slab model of the monoclinic HfO₂ (-111) surface (P21/c, free-standing, 6 cation layers), 2×1 cell, bare, doped with 2 Al for Hf and 1 O vacancy per 87 Å² cell, dopants in the middle layers by r2SCAN+rVV10 (remark: not checked against measurements) -> Al incorporation energy with corundum as the source and monoclinic HfO₂ as the sink 1.709 eV per Al, unsigned change in vacuum-level step relative to the undoped film 0.03 eV
substrate-free ZrO₂ film with a thickness of 6 cation layers, cut parallel to the (001) plane of the polar Pca21 crystal, polar axis [001], (1×2) surface cell of 53 Å² with 2 × (OH⁻ adsorbed on the P+ surface, H⁺ on the P− surface) and 2 Al_Zr + 1 V_O, dopants at the slab center by r2SCAN+rVV10 (remark: not checked against measurements; the doped film is only metastable) -> Al incorporation energy with corundum as the source and monoclinic ZrO₂ as the sink 1.115 eV per Al